Q: What does r²SCAN give for the Y(i) defect in c-Si (total spin moment of 1 μB in the +2 charge state and 2 μB in the +1 charge state) (remark: the spin is unsure; from an extrapolated curve; such barriers missed their lab check, and real ones can be far lower)?
A: The classical electron trapping barrier from configuration-coordinate potential energy curves, defect charge +2 before capture is 0.98 eV and the classical barrier to hole trapping by the defect in charge state +1, from configuration-coordinate curves is 0.33 eV.

Task: estimate the r²SCAN result for an O atom (bonded to 2 Ga and 2 Zn; to 2 Ga and 1 Zn without the defect; 3.73 Å from the defect) at interstitial H (charge +1; as a hydroxyl; nearest metals Zn at 2.5 Å, Zn at 2.5 Å, Zn at 2.5 Å, Zn at 2.9 Å and Ga at 2.9 Å) in a-GaZnO (Ga:Zn = 1:2) (remark: such values missed their lab check; a learned potential made the glass; the sign means little, as η is near 1).
Answer: oxygen-17 quadrupolar coupling C_Q -1.69 MHz and asymmetry parameter η of the electric field gradient tensor 0.90

Task: estimate the harmonic transition-state theory on r²SCAN+rVV10//rev-vdW-DF2 result for the reaction Ti(Cp)* → Ti(cyclo[CCHCHCHCH])* + H* on Al-terminated Al3Ti(110) (remark: the same calculation in rev-vdW-DF2 missed its lab check on barriers).
Answer: decadic logarithm of the forward rate coefficient in s⁻¹ at 200 °C -6.8, decadic logarithm of the forward rate coefficient in s⁻¹ at 300 °C -3.5, decadic logarithm of the forward rate coefficient in s⁻¹ at 400 °C -1.1 and log₁₀(k_−1/s⁻¹), reverse step, per site with θ = 1 for each reacting adsorbate, T = 300 °C 2.7

Task: estimate the vdW-DF2 result for HBr adsorbed on bare Ni(111) (coverage 1.20 per nm², reacted: split into Br (on Ni) and H (on Ni), 1 Br-H bond opened) (remark: the same calculation in r2SCAN+rVV10 missed its lab check; other products may be lower).
Answer: reactive chemisorption energy, gas-phase reference (negative = exothermic) -1.59 eV

Q: What does r²SCAN-D4//PBE0-D3(BJ) give for the gas-phase reaction TeH(NiPr2) → Te + HNiPr2 (remark: not checked against measurements; spin-orbit coupling is treated only roughly)?
A: The reaction enthalpy ΔH_r at T = 298 K is 44.2 kJ mol⁻¹.

Task: estimate the PBE0-D3(BJ) result for the gas-phase reaction RuF3 + NH3 → RuF2(NH2) + HF (remark: not checked against measurements; a ground state's spin is unsure).
Answer: reaction enthalpy ΔH_r at T = 298 K -15.5 kJ mol⁻¹ and ΔrS(298 K, 1 bar) -22 J/(mol K)

Task: estimate the r²SCAN result for an O atom (bonded to 2 In, 1 Ga and 1 Zn at 1.92 to 2.29 Å) in amorphous In-Ga-Zn oxide (In:Ga:Zn = 1:1:4) (defect-free, quenched sample 3) (remark: such values missed their lab check; a learned potential made the glass).
Answer: oxygen-17 quadrupolar coupling C_Q -2.29 MHz and asymmetry parameter η of the electric field gradient tensor 0.71

Task: estimate the r²SCAN result for an O vacancy near the interface of amorphous Al2O3 on β-Ga2O3(-201) (5.4 Å into the amorphous Al2O3 from interface 2, at a site bonded to 3 Al) (remark: one site in one model; one charge is only metastable; not converged with the cell's size; a lower structure may be missing; the same calculation in HSE06 missed its lab check).
Answer: ε(+2/+1) − E_VBM(β-Ga2O3) 3.70 eV and ε(+2/0) − E_VBM(β-Ga2O3) 3.33 eV